TASK on r2SCAN geometries predicts that F-43m GaAs containing 3.4×10²⁰ cm⁻³ of Sn_As defects (1.56% of As sites) (periodic dopants in the neutral charge state, lattice vectors of the r2SCAN-relaxed undoped host, spin-orbit effects omitted) (remark: not checked against measurements; its carriers are neither clearly free nor bound) has a position of the L conduction-band minimum relative to E_c before doping of 0.338 eV and a conduction valley shift (E_L − E_c)_doped − (E_L − E_c)_undoped of -0.008 eV.
TASK on r2SCAN geometries gives F-43m SiGe containing 7.3×10²⁰ cm⁻³ of Mn_Si defects (3.12% of Si sites) (chemically ordered alloy, periodic neutral impurities, r2SCAN lattice of the undoped host, spin-orbit coupling neglected) (remark: not checked against measurements; its carriers are neither clearly free nor bound) a position of the L conduction-band minimum relative to E_c before doping of 0.541 eV and a conduction valley shift (E_L − E_c)_doped − (E_L − E_c)_undoped of 0.021 eV.
HSE06 on r2SCAN geometries gives F-43m SiGe containing 7.3×10²⁰ cm⁻³ of Se_Ge defects (3.12% of Ge sites) (chemically ordered alloy, periodic neutral impurities, r2SCAN lattice of the undoped host, spin-orbit coupling neglected) (remark: not checked against measurements; its carriers are neither clearly free nor bound) a position of the L conduction-band minimum relative to E_c before doping of 0.427 eV.
TASK on r2SCAN geometries predicts that AlSb (F-43m) with C on 1.56% of the Al sites (2.7×10²⁰ cm⁻³) (periodic array of neutral dopants, at the undoped r2SCAN+rVV10 lattice, no spin-orbit coupling) (remark: not checked against measurements) has a position of the L conduction-band minimum relative to E_c before doping of 0.373 eV, an undoped-host Γ-valley offset E_Γ − E_c of 0.956 eV and a Δ(E_Γ − E_c) of the Γ conduction valley on doping of 0.031 eV.